Computed values

Formula & Space group & System & Method & Remark & Result \\
\hline
Ba$_{3}$W$_{2}$O$_{9}$ & R$\bar{3}$c & $\mathrm{V_{W}}$, in the growth that favours it most & r2SCAN with HSE06 band edges & - & formation energy in the +4 charge state with the Fermi level at the valence band maximum 0.39 eV; formation energy in the +3 charge state with the Fermi level at the valence band maximum 1.08 eV; formation energy in the +2 charge state with the Fermi level at the valence band maximum 2.04 eV; formation energy in the +1 charge state with the Fermi level at the valence band maximum 3.40 eV; formation energy in the 0 charge state with the Fermi level at the valence band maximum 5.11 eV; formation energy in the -1 charge state with the Fermi level at the valence band maximum 7.19 eV \\
Ba$_{2}$GaNbO$_{6}$ & Fm$\bar{3}$m & substitutional vanadium impurity at the Nb site, in the growth that favours it most & r2SCAN with HSE06 band edges & further charges may be stable & formation energy in the +2 charge state with the Fermi level at the valence band maximum -0.06 eV; formation energy in the 0 charge state with the Fermi level at the valence band maximum 1.82 eV; formation energy in the -1 charge state with the Fermi level at the valence band maximum 4.73 eV; formation energy in the -2 charge state with the Fermi level at the valence band maximum 8.23 eV; formation energy in the -3 charge state with the Fermi level at the valence band maximum 12.74 eV \\
cubic Y2O3 & Ia-3 & Ba on Y's site, site 8a at 0 0 0, in the growth that favours it most & r2SCAN with HSE06 band edges & further charges may be stable & formation energy in the +1 charge state with the Fermi level at the valence band maximum 2.69 eV; formation energy in the 0 charge state with the Fermi level at the valence band maximum 2.38 eV; formation energy in the -1 charge state with the Fermi level at the valence band maximum 3.50 eV \\
macedonite (PbTiO$_{3}$) & - & $\mathrm{Ru_{i}}$, in the growth that favours it most & r2SCAN with HSE06 band edges & further charges may be stable & formation energy in the +4 charge state with the Fermi level at the valence band maximum -1.63 eV; formation energy in the +3 charge state with the Fermi level at the valence band maximum -0.87 eV; formation energy in the +2 charge state with the Fermi level at the valence band maximum 0.15 eV \\
Cu3VTe3S & R3m & Mg on Cu's site, in the growth that favours it most & r2SCAN with HSE06 band edges & further charges may be stable & formation energy in the -1 charge state with the Fermi level at the valence band maximum 2.24 eV \\
CdCN$_{2}$ & R$\bar{3}$m & $\mathrm{Co_{Cd}}$, in equilibrium with the phases into which the crystal would decompose & r2SCAN with HSE06 band edges & - & formation energy in the +1 charge state with the Fermi level at the valence band maximum -0.06 eV; formation energy in the 0 charge state with the Fermi level at the valence band maximum 0.82 eV \\
CeHf$_{3}$O$_{8}$ & P1 & $\mathrm{V_{Hf}}$, site 1a at 0.48 0.51 0.95, in the growth that favours it most & r2SCAN with HSE06 band edges & - & formation energy in the +4 charge state with the Fermi level at the valence band maximum 2.44 eV \\
Cd$_{3}$SiO$_{5}$ & P4/nmm & $\mathrm{O_{i}}$, in the growth that favours it most & r2SCAN with HSE06 band edges & - & formation energy in the +2 charge state with the Fermi level at the valence band maximum 0.73 eV; formation energy in the +1 charge state with the Fermi level at the valence band maximum 0.34 eV \\
Na$_{2}$Te$_{2}$O$_{5}$ & C2/c & $\mathrm{Nb_{Te}}$, site 8f at 0.06 0.5 0.18, in the growth that favours it most & r2SCAN with HSE06 band edges & - & formation energy in the +1 charge state with the Fermi level at the valence band maximum 0.11 eV; formation energy in the 0 charge state with the Fermi level at the valence band maximum 2.15 eV; formation energy in the -1 charge state with the Fermi level at the valence band maximum 4.54 eV \\
α-MgAgSb & - & $\mathrm{Mg_{i}}$, in the growth that favours it most & r2SCAN with HSE06 band edges & further charges may be stable & formation energy in the +2 charge state with the Fermi level at the valence band maximum 1.20 eV; formation energy in the +1 charge state with the Fermi level at the valence band maximum 1.48 eV; formation energy in the 0 charge state with the Fermi level at the valence band maximum 1.78 eV \\
RhF3 & R-3c & interstitial Rh, in the growth that favours it most & r2SCAN with HSE06 band edges & - & formation energy in the +2 charge state with the Fermi level at the valence band maximum 1.28 eV \\
α-Ga$_{2}$O$_{3}$ & - & $\mathrm{Al_{Ga}}$, in the growth that favours it most & r2SCAN with HSE06 band edges & - & formation energy in the +2 charge state with the Fermi level at the valence band maximum -0.67 eV; formation energy in the +1 charge state with the Fermi level at the valence band maximum -0.64 eV; formation energy in the 0 charge state with the Fermi level at the valence band maximum 0.11 eV \\
chalcopyrite ZnSnN$_{2}$ & I$\bar{4}$2d & $\mathrm{N_{i}}$, in equilibrium with the phases into which the crystal would decompose & r2SCAN with HSE06 band edges & further charges may be stable & formation energy in the +3 charge state with the Fermi level at the valence band maximum 1.51 eV \\
In$_{6}$TeO$_{12}$ & R$\bar{3}$ & $\mathrm{O_{i}}$, in the growth that favours it most & r2SCAN with HSE06 band edges & - & formation energy in the +2 charge state with the Fermi level at the valence band maximum 1.06 eV \\
Ba2MgGe2O7 & P-421m & Sb on Ge's site, in the growth that favours it most & r2SCAN with HSE06 band edges & - & formation energy in the +1 charge state with the Fermi level at the valence band maximum -1.77 eV; formation energy in the 0 charge state with the Fermi level at the valence band maximum 1.68 eV; formation energy in the -1 charge state with the Fermi level at the valence band maximum 5.58 eV \\
TaVO$_{5}$ & P2$_{1}$/c & $\mathrm{Si_{V}}$, site 4e at 0.15 0.74 0.56, in the growth that favours it most & r2SCAN with HSE06 band edges & further charges may be stable & formation energy in the 0 charge state with the Fermi level at the valence band maximum 1.81 eV; formation energy in the -1 charge state with the Fermi level at the valence band maximum 2.77 eV \\